DFT results

Calculations on Al3Te2Se in C2/m, #12 with HISS (remark: doubtful: the cell and its end members may not have kept one structure) yield a mixing enthalpy with respect to Fm-3m AlTe and Fm-3m AlSe of 12.80 meV/atom.
Calculations on TiPt2S5Se in P3m1, #156 with HISS yield a calculated bandgap energy of 0.9 eV.
Calculations on Hf3PbO8 in Immm (-3% biaxial strain in the (001) plane) with DFT-PBEsol yield a static dielectric constant ε0 of 26.
With DFT-HSE06, we obtain for Co3PtSi8 in Pm-3m a cell volume per atom of 13 A^3/atom.